[HSE06@PBE] SnSSe (110) (Imma), 10.6 Å film: electron affinity = 5.0 eV
[r2SCAN] NaLiSiH6 (F-43m), (110) surface, 7.5 Å film: electron affinity = 2.6 eV
[PBE+D3(BJ)] MoSSe (P6₃mc), two-dimensional structure, 1 layer (remark: doubtful): electron affinity = 3.6 eV
[WC] ordered Ga₀.₅Al₀.₅N (112̄0) (R3m), 9.5 Å film: electron affinity = 3.8 eV
[LDA] ordered Sn₀.₅Ge₀.₅S₀.₂₅Se₀.₇₅ (Pm), two-dimensional structure, 2 layers (remark: doubtful): electron affinity = 3.5 eV
[AM05] In₂GaAs₃ (100) (Imm2), 6.3 Å film: electron affinity = 4.4 eV
[PBE] TiO2-II (Pbcn), (001) surface, 4.9 Å film: electron affinity = 4.5 eV; vs experiment: TiO2 (rutile, P42/mnm): electron affinity 4 eV (single crystal, vacuum-reduced n-type, derived using Au work function 4.9 eV, Au Schottky barrier height)
[RPBE] Sr₂HfSnO₆ (100) (I4/m), 5.6 Å film: electron affinity = 1.6 eV
[LDA] layered hexagonal aluminum nitride (0001) (P6₃/mmc), 10.4 Å film: electron affinity = 2.4 eV; vs experiment: AlN (phase not stated): electron affinity 1.9 eV (clean surface, approximate)
[PBE0@PBE] Li₂HfN₂ (101̄1) (P3̄m1), 10.0 Å film: electron affinity = 1.6 eV
[PBEsol] M-type yttrium tantalate (010), 11.1 Å film: electron affinity = 3.4 eV
[PBEsol] RbBSe3 (P21/c), (010) surface, 6.1 Å film: electron affinity = 2.0 eV
[r2SCAN] ilmenite NaSbO3 (R-3), (10-11) surface, 9.0 Å film: electron affinity = 4.3 eV
[PBE+D3(BJ)] Ga2SeS (P3m1), sheet, 1 layer (remark: doubtful): electron affinity = 4.0 eV
[PBE] Sc₂SnO₅, film with its surfaces parallel to the (001) planes, about 10 Å thick (on the ordered crystal's own axes), with Se for the outermost O: electron affinity = 5.4 eV
[WC] diamond cubic silicon (001), 9.5 Å film, hydrogen-capped: electron affinity = 3.7 eV
[HSE06@PBE] P, Sb substituting for P in a sheet, 12.5% Sb (remark: doubtful): electron affinity = 4.0 eV
[PBE0@PBE] ordered Ga₀.₅Al₀.₅As (010) (Pmc2₁), 20.8 Å film: electron affinity = 3.3 eV
[HSE06@PBE] zincblende magnesium selenide (110) (F4̄3m), 10.5 Å film: electron affinity = 3.2 eV
[PBE] ordered In₀.₅Ga₀.₅As₀.₅Sb₀.₅ (112̄0) (R3m), 8.8 Å film: electron affinity = 4.0 eV
[HSE06@PBE] In2Si2O7 (C2/m), (110) surface, 5.2 Å film: electron affinity = 4.7 eV
[HSE06@PBE] BaMoS₄ (001) (I4₁/a), 8.1 Å film: electron affinity = 4.0 eV
[PBEsol+D3(BJ)] ordered AlAs₀.₅Sb₀.₅ (112̄0) (R3m), 8.5 Å film: electron affinity = 4.2 eV
[PBE] Cs₂PdC₂ (112̄0) (P3̄m1), 8.6 Å film: electron affinity = 1.6 eV
[HSE06] Sc2InN3 (P-3m1), (10-10) surface, 8.4 Å film: electron affinity = 3.2 eV
[r2SCAN] Rb₂SiBrI₅ (100) (I4mm), 15.8 Å film: electron affinity = 5.2 eV
[HSE06] Cs2PtBr6, (110) film, about 8 Å thick, with I for the outermost Br: electron affinity = 4.5 eV
[vdW-DF2] ordered GaAs₀.₅Sb₀.₅ (112̄0) (P3m1), 6.3 Å film: electron affinity = 4.6 eV
[LDA] ScGa₃C₃ (112̄0) (P6̄m2), 8.6 Å film: electron affinity = 3.9 eV
[vdW-DF-cx] BPC₂ (110) (P222₁), 14.3 Å film: electron affinity = 4.7 eV
[PBE] Ge2Sc2Se2Te3 (Cm), (010) surface, 8.5 Å film: electron affinity = 3.8 eV
[r2SCAN] ordered Sn₀.₅Si₀.₅SSe, two-dimensional structure (remark: doubtful): electron affinity = 5.8 eV